thermal ALD of CuAl on Al/Cu-terminated η2-CuAl(001) (axes b < c < a) from Cu(hfac)2, then AlH3(N(CH3)3), doses: 10 Pa for 2 s then 100 Pa for 10 s, with 5 s purges, hfac: hexafluoroacetylacetonate
functional: a mean-field microkinetic model on r2SCAN+rVV10//rev-vdW-DF2 (worse than guessing on published processes)
remark: this model missed its lab check; the precursor already loosens a ligand as it lands; the model has no sink for the precursor's carbon, so any that stays limits growth; some by-products' volatility is assumed; saturation is unsure, as dense layers rebuild the surface; the cycles deposit an excess of the co-reactant's metal, with solid Al2O3 favoured; the co-reactant alone keeps depositing its own metal
net Al growth per cycle (200 °C): 660 atoms/nm²
net Cu growth per cycle (200 °C): 0.00 atoms/nm²
net Al growth per cycle (300 °C): 54000 atoms/nm²
net Cu growth per cycle (300 °C): 0.0070 atoms/nm²

thermal ALD of RhAl on Al/Rh-terminated RhAl(110) from [RhCl(PF3)2]2, then AlI3, then H2, doses: 10 Pa for 2 s then 100 Pa for 10 s then 100 Pa for 10 s, with 5 s purges
functional: a mean-field microkinetic model on rev-vdW-DF2 (worse than guessing on published processes)
remark: this model missed its lab check; growth from the precursor alone may be false; by-products leave only because the model's crowding weakens their binding; self-limited growth; not yet steady
net Al growth per cycle (200 °C): 6.0 atoms/nm²
net Rh growth per cycle (200 °C): 6.0 atoms/nm²
net Al growth per cycle (300 °C): 24 atoms/nm²
net Rh growth per cycle (300 °C): 24 atoms/nm²

thermal ALD of RuAl on Al-terminated RuAl(100) from Ru(Me-amd)2(CO)2, then Al(C2H5)3, doses: 10 Pa for 2 s then 100 Pa for 10 s, with 5 s purges, Me-amd: N,N'-dimethylacetamidinate
functional: a mean-field microkinetic model on r2SCAN+rVV10//rev-vdW-DF2 (worse than guessing on published processes)
remark: this model missed its lab check; depends on steps whose barriers are unknown; growth from the precursor alone may be false; the precursor already loosens a ligand as it lands; the model has no sink for the precursor's carbon, so any that stays limits growth; unlimited, CVD-like growth from an endless supply of gas, off the film's composition, with solid C favoured; the co-reactant alone keeps depositing its own metal
net Al growth per cycle (400 °C): 3900 atoms/nm²

thermal ALD of CoAl on Al/Co-terminated CoAl(110) from Co(CO)3(NO), then AlCl3, then H2, doses: 10 Pa for 2 s then 100 Pa for 10 s then 100 Pa for 10 s, with 5 s purges
functional: a mean-field microkinetic model on RPBE//rev-vdW-DF2 (worse than guessing on published processes)
remark: this model missed its lab check; growth from the precursor alone may be false; the model has no sink for the precursor's carbon, so any that stays limits growth; saturation is unsure, as dense layers rebuild the surface; self-limited growth, off the film's composition, with solid AlN favoured
net Al growth per cycle (300 °C): 0.00 atoms/nm²